{"compound": "Na6BaO4", "space_group": "P42/nmc", "method": "r²SCAN shifted to the HSE06 gap", "absorption threshold for vertical transitions at α = 1 μm⁻¹ [eV]": 3.62, "theoretical absorption onset relative to the band gap [eV]": 0.57, "absorption threshold for vertical transitions at α = 10 μm⁻¹ [eV]": 4.05, "absorption coefficient at 589 nm from direct transitions [per μm]": 0.00, "theoretical maximum power conversion efficiency of a 0.5 μm thick solar cell from direct absorption [%]": 1.2}
{"compound": "AuGaAl", "space_group": "P4/nmm", "method": "r2SCAN", "formation energy per atom [eV atom⁻¹]": -0.36}
{"compound": "C10H4Cl2N2S", "space_group": "P-1", "method": "r²SCAN+rVV10", "bulk-to-shear modulus ratio": 1.96, "speed of longitudinal sound waves [km s⁻¹]": 3.38, "shear wave velocity [km s⁻¹]": 1.86, "Debye sound velocity vD [km s⁻¹]": 2.07, "ΘD [K]": 267, "lower limit of lattice thermal conductivity [W/m·K]": 0.74}
{"compound": "K2PaPuSe4", "space_group": "P2/m", "method": "r²SCAN+rVV10", "Fermi-level density of states [per eV per atom]": 0.61}